First-principles data

crystal; case; theory; remark; result
free-standing (001) slab of monoclinic (P21/c) HfO2 with 6 cation layers; 2×1 cell, bare, 2 Lu_Hf + 1 V_O per 53 Å² cell, dopants in the second cation layer; r2SCAN+rVV10; "not checked against measurements; includes a move of the O vacancy to the surface"; "ΔE_sol for host + bixbyite Lu2O3 → Lu-doped host + monoclinic HfO2 0.324 eV per Lu; doping-induced change in the vacuum level difference (dopant-side surface minus opposite surface) -1.07 eV"
freestanding Hf0.5Zr0.5O2 membrane with (100) faces and 6 cation layers, derived from the polar oIII polymorph (Pca2_1); c as polar axis, alternating Hf and Zr planes, 1×2 cell, no passivation, 2 Lu for Hf with 1 O vacancy per cell of 51 Å², dopants in the top cation layer at the face lower in vacuum level before doping; r2SCAN on r2SCAN+rVV10 geometries; "not checked against measurements; the doped film is only metastable"; "ΔE_sol for host + bixbyite Lu2O3 → Lu-doped host + monoclinic HfO2 0.248 eV per Lu; doping-induced shift in the vacuum-level offset (high-E_vac side minus low-E_vac side, as assigned before doping) 0.68 eV"
t-ZrO2 (101) slab in vacuum (P42/nmc, 6 cation layers); 3.6 × 3.6 × 5.2 Å cell setting, adsorbate-free, 2 Zr-site Lu dopant(s) and 1 vacant O site(s) per 45 Å² cell, dopants at mid-thickness; r2SCAN on r2SCAN+rVV10 geometries; "not checked against measurements; the doped film is only metastable"; "ΔE_sol for host + bixbyite Lu2O3 → Lu-doped host + monoclinic ZrO2 0.011 eV per Lu; magnitude of the change in the vacuum-level step ΔE_vac due to doping 0.00 eV"